LiB [No. 191] by r²SCAN → mean atomic volume 11 Å3/atom